| Formula | Symmetry | System | Theory | Remark | Result |
|---|---|---|---|---|---|
| amorphous InGaZnO₄ (a-InGaZnO₄) | - | O atom (bonded to 2 In and 1 Ga; to 3 In and 1 Ga without the defect; 1.58 Å from the defect) at interstitial H (charge -1; as a hydroxyl; nearest metals Ga at 2.3 Å, Ga at 2.5 Å, Zn at 2.8 Å, In at 2.9 Å and In at 3.0 Å) | DFT-r2SCAN | not checked against measurements; a learned potential made the glass; it may ionize in a larger cell; metals trap two of the electrons, and in HSE06 such forms are almost never as stable as charge +1; includes a lasting rearrangement of the glass; without the cell's charged background, about 0.2 eV higher per unit of positive charge; with the core hole its sign may differ | initial-state ΔBE(O 1s) vs. the O mean in the defect-free film -0.43 eV; O 1s binding energy shift in the initial-state approximation, relative to the same atom without the defect -0.36 eV |
| α-cristobalite SiO₂(101) with 4.9 Q³ silanols/nm² | - | Cl atom (in Cl2H2MoO2; bonded to Mo; accepting 2 H bonds from O) of the adsorbed product of the step O-MoCl3(OH)* + H2O → O-MoCl2(OH)2* + HCl (earlier: MoCl5 binds at O-H and loses Cl as HCl, then H2O replaces the grafted group's Cl with OH, releasing HCl), coverage 0.61 × 10¹⁴ cm⁻² | r2SCAN on r2SCAN+rVV10 geometries | the product may have lower forms | net Bader charge of the chlorine atom in the ground state -0.62 e; Cl Bader charge (core-hole state, incl. hole charge) 0.06 e; core-hole-induced increase in the adsorbate's Bader electron count (overestimates CT) 0.17 |
| gaseous InMe2(NMe3)⁺ | - | singlet, cation of: dimethyl(trimethylamine)indium | ωB97X-D3(BJ) | - | q_Hirshfeld(In) 0.72 e; net Hirshfeld charge of each methyl (CH3) ligand -0.07 e; Hirshfeld charge on the trimethylamine ligand 0.41 e |
| free-standing Hf₀.₅Zr₀.₅O₂ slab (parent phase: polar orthorhombic Pca21, orientation: (001), cation layers: 2) | - | clean slab, polar axis along c, alternating Hf/Zr layers, in-plane lattice constants optimized, areas and face polarity labels taken from the as-cut slab | LDA on r2SCAN+rVV10 geometries | not checked against measurements; the film left that phase as it relaxed, and what it became depends on the search | slab energy in excess of the bulk crystal divided by the total area of both surfaces 0.986 J/m2; ΔE_tot w.r.t. the bulk P21/c phase 857.3 meV per cation; vacuum level of the positively polarized surface relative to the negatively polarized surface 0.00 eV |
| CH₂C(C)CHO/Ru(101̄5) | - | - | rev-vdW-DF2 | - | net Bader charge of the adsorbate -1.00 e; adsorption-induced work function change at a coverage of one adsorbate per 1.35 nm² 0.06 eV; highest unscaled harmonic adsorbate frequency ω_max 3065 cm^-1 |
| rutile TiO2 with 1 Mg for Ti and 1 O vacancy in 8 formula units | - | lowest arrangement found, (101) film clamped to the lattice of MoO2, space group P1, the ideal rutile cell's axes, single domain at 0 K and fixed strain | r2SCAN+rVV10 with PBEsol's Born charges and ε∞ | this method missed its lab check; for one orientation of the dopants; the cell is polar, so this may be a frozen ferroelectric's response; undoped rutile TiO2 comes out much too soft | smallest principal component of the static permittivity tensor 53.8; median eigenvalue of the static permittivity tensor εs 75.6; largest principal zero-frequency dielectric constant 152 |
| Cu₈₀Si₂₀ (amorphous) | - | quenched from the liquid, stationary atoms | LDA + Kubo-Greenwood on PBEsol geometries | the same calculation in r2SCAN missed its lab check on glasses; over 15% unsure, as the sampled cells differ; a learned potential made the glass | resistivity at 0 K 87.8 μΩ cm |
| fluorine-on-oxygen substitutional defect in amorphous indium-gallium-zinc oxide (In:Ga:Zn molar ratio of 1:1:4) | - | O site originally coordinated by two Zn (1.97, 1.97 Å) and two In (2.08, 2.48 Å), Fermi level at the CBM, relative to ½F₂ and ½O₂ | DD-PBE0 | a learned potential made the glass; not checked against measurements; one site in one model | defect formation energy, q = +1 -0.85 eV; defect formation energy, q = -1 0.21 eV |
| P42/mnm phase of SnO₂ in which chlorine substitutes for 1.56% of the oxygen atoms (8.6×10²⁰ dopants per cm³) | - | periodic array of neutral dopants, at the undoped r2SCAN lattice, site symmetry mm2 | DFT-r2SCAN | the same calculation in HSE06 missed its lab check; another form is close in energy, and other methods may prefer it | change in the electron optical mass on including SOC (rigid bands of the undoped host filled with as many electrons) 0.0 % |
| Pt | Fm-3m | in shear on (111) along [11-2], other stresses relaxed | DFT-r2SCAN | a lower, probably false magnetic state was set aside; run without spin, though a magnetic state lies lower at the highest stress | strain along the plane normal under 1.4% shear 0.1 %; strain along the plane normal under 2.4% shear 0.2 %; strain along the plane normal under 3% shear 0.4 %; strain along the plane normal under 3.5% shear 0.5 %; strain along the plane normal under 4.4% shear 0.7 %; strain along the plane normal under 5.2% shear 1.0 % |
| beta-Ga₂O₃ | - | diffusion of gallium-site beryllium via gallium vacancies, path: the lowest for long-range travel along one line, charge -4 | DFT-r2SCAN | the pair may not be bound; a rival form or path lies close; not checked against measurements | minimum eigenvalue of ΔPij = Pij(saddle) − ⟨Pij(ground state)⟩, averaged over orientations, P being the elastic dipole tensor (positive for expansion) -3.7 eV; intermediate principal component of the activation elastic dipole, saddle point minus orientation-averaged ground state (positive if it expands the crystal) 2.0 eV; max. principal value of the migration dipole tensor, transition state minus orientational average of the ground state (> 0 for expansion) 9.4 eV |
| surface obtained by adding 6.8 HF units per nm² to clean Si(100) with p(2×2) dimer buckling | - | recoil ejection of F from the surface, 8.629 eV F recoil perpendicular to and away from the surface, outermost site, 1 F–Si surface bond, cell area 1.18 nm², 0 K, one run | r2SCAN molecular dynamics | - | attractive force drawing F back to the surface after 5.96 fs 4.42 eV/Å; attractive force drawing F back to the surface after 12.88 fs 3.77 eV/Å; attractive force drawing F back to the surface after 21.25 fs 2.78 eV/Å; attractive force drawing F back to the surface after 30.25 fs 1.73 eV/Å; attractive force drawing F back to the surface after 42.25 fs 1.03 eV/Å; attractive force drawing F back to the surface after 57.25 fs 0.59 eV/Å |